First-principles data

crystal & system & functional & remark & vertical (Franck–Condon) transition level from charge state +1 to 0, above E_V of Si [eV] & lattice relaxation energy following the vertical +1 → 0 transition [eV] & vertical (Franck–Condon) transition level from charge state 0 to +1, above E_V of Si [eV] & lattice relaxation energy following the vertical 0 → +1 transition [eV] & ΔQ between the relaxed geometries of charge states +1 and 0 [amu^½ Å] \\
\hline
Si vacancy defect near the (001) Si/Si2N2O interface & Si side of interface 2, 3.5 Å in, site bound to 4 Si & HSE & one site in one model; a nearby site is lower; a lower state of another sort isn't counted; includes a wider rearrangement of the stack; its rebonding leaves an atom further out short of a bond; not converged with the cell's size; this method missed its lab check; includes rebonding & 0.80 & 0.33 & 0.11 & 0.36 & 20.9 \\